DFT results

| Compound | Space group | System | Functional | Remark | Result |
|---|---|---|---|---|---|
| wurtzite cadmium(II) selenide | P6_3mc, no. 186 | under biaxial strain of -1.5% in the (11-20) plane | DFT-r2SCAN | - | strain along the (11-20) plane normal 1.762 % |
| indium gallium aluminum antimonide InGa4Al3Sb8 | R3m, no. 160 | - | DFT-HSE06 | - | V/N 29.8 Å³ per atom |
| In2Al3P2Sb3 | R3m | at 2 GPa | r2SCAN+SOC | - | V/N 26.9 Å³ per atom |
| lanthanum platinum palladium silicide LaPt2PdSi2 | P-3m1, no. 164 | - | MACE-MPA-0 (machine-learned potential) | without LO-TO splitting | highest optical phonon frequency at Γ 288 cm⁻¹ |
| yttrium gallium silicide YGaSi2 | P4/mmm, no. 123 | - | MACE-MPA-0 (machine-learned potential) | - | E_form -0.30 eV atom⁻¹ |
| hafnium titanium carbide HfTi2C2 | R-3m, no. 166 | - | PET-MAD-S 1.6 (machine-learned potential) | - | C44 59.25 GPa; Poisson's ratio (Hill) 0.256 |
| Ba-Mg-Al compound BaMgAl | I4/mmm, no. 139 | +2% axial strain in the [110] direction | r2SCAN+SOC | - | density of states within about 0.2 eV of the Fermi energy 0.655 states/eV per atom; strain energy 1.927 meV atom⁻¹; σ_uniaxial (tensile > 0) 0.916 GPa |
| magnesium lead phosphide MgPbP2 | I-42d, no. 122 | - | DFT-HSE06 | doubtful: it includes the strain energy of another functional's geometry | E_form -0.16 eV atom⁻¹ |
| indium sesquitelluride | P2_1/m, no. 11 | cell parameters taken from Sc2Te3 | DFT-PBEsol | - | lowest zone-centre optic mode frequency (negative when imaginary) 23.89 cm⁻¹ |
| beryllium peroxide | Pa-3, no. 205 | +2% biaxial (001) strain at constant perpendicular cell length | rMS-RPBEl | - | calculated lowest direct band-gap energy E_dir 4.495 eV |
| Zr-Ni-Hg compound ZrNi2Hg3 | P6/mmm, no. 191 | - | HSE03 | - | calculated band gap 0.00 eV |
| lithium aluminium oxide | I-42d, no. 122 | cell parameters taken from LiGaO2 | DFT-HSE06 | - | calculated lowest direct band-gap energy E_dir 6.797 eV |
| W-Mo compound WMo | Cmme, no. 67 | - | optPBE-vdW | - | density of states within about 0.2 eV of the Fermi energy 0.573 states/eV per atom; average band velocity magnitude at EF 7.045 10⁵ m/s |
| zinc mercury selenide Zn3HgSe4 | Amm2, no. 38 | - | DFT (LDA) | - | Γ-point frequency of the computational cell's topmost phonon branch 234.8 cm⁻¹; ΔH_mix relative to HgSe (P42/mnm) and ZnSe (P42/mnm) 19.47 meV atom⁻¹ |
| MgHgZn2Te4 | P3m1 | -2% biaxial strain in the (0001) plane | PBE0 | - | calculated lowest direct band-gap energy E_dir 1.949 eV; strain energy 6.769 meV atom⁻¹; half-trace of the in-plane stress tensor (compression negative) -1.750 GPa |
| Al7As5Sb2 | R3m | - | DFT-HSE06 | - | lattice parameter along the a axis 4.117 angstrom; unit-cell edge length c 70.67 angstrom; ρ_calc 3.875 g/cm³; average nearest-neighbor distance 2.493 angstrom; shortest Al–neighbor distance in the first coordination shell 2.462 angstrom; longest Al bond length in the first coordination shell 2.658 angstrom |
| AlPtS2 | R-3m | - | DFT-r2SCAN | - | ρ_calc 6.654 g/cm³; average nearest-neighbor distance 2.289 angstrom; lattice parameter along the a axis 3.391 angstrom; unit-cell edge length c 21.52 angstrom; average distance from the Pt site to its 2 nearest neighbors 2.264 angstrom |
| Mn-Fe compound Mn2Fe3 | C2/m, no. 12 | - | PBEsol+SOC | - | net magnetization 1.53 μB per atom |
| magnesium zinc cadmium telluride Mg2ZnCdTe4 | Pm, no. 6 | under biaxial strain of +2.4% in the (001) plane | DFT-PBEsol | doubtful | orientationally averaged electronic relative permittivity εr,∞ 7.072; isotropically averaged refractive index n(λ → ∞) 2.659 |
| Ba2Ca4Se5S | C2 | - | PBEsol+D3(BJ) | - | calculated band gap 1.88 eV |
| Hf2GaZn3 | R-3m | - | DFT-PBEsol | - | calculated band gap 0.00 eV |
| La2In2Se5S | Cm, no. 8 | - | r2SCAN0 | - | calculated band gap 1.67 eV |
| strontium calcium oxide SrCa2O3 | Immm, no. 71 | - | SevenNet-0 (machine-learned potential) | - | E_form -2.73 eV atom⁻¹ |
| ScRuCoIn | F-43m | - | DFT-PBEsol | - | lowest zone-centre optic mode frequency (negative when imaginary) 144.0 cm⁻¹ |